Calculated properties

orthorhombic Ni2CuSn (Pmmn) | DFT (r2SCAN) | hyperbolic bandwidth 0.00 eV | average interband ε₂ between 800 and 2500 nm 16